{"compound": "cubic carbon (C)", "space_group": "No. 227", "system": "Tiᵢ diffusion, path: the lowest for long-range travel, charge 0", "method": "DFT-PBEsol", "remark": "the same calculation in r2SCAN missed its lab check", "migration volume (positive if pressure raises the barrier) [Å3]": 0.0, "dE_m/dε for in-plane biaxial strain, (001) plane (ε > 0 in tension) [meV/%]": -1, "smallest signed change in migration barrier per unit tensile strain over all orientations, uniaxial stress along [110] [meV/%]": -252, "highest change in migration barrier per unit tensile strain over all orientations, uniaxial stress along [110] [meV/%]": 251}
{"compound": "vacancy of N in free-standing monolayer ZrNCl (β)", "method": "r2SCAN+rVV10+SOC", "remark": "a shallow level, mostly set by the cell's size; depends on the cell's size; such values missed their lab check", "trap level Et − Ev (+/0) [eV]": 1.87, "donor ionization energy (+/0) [eV]": 0.32, "defect level ε(+1/0) with respect to the vacuum level [eV]": -5.07}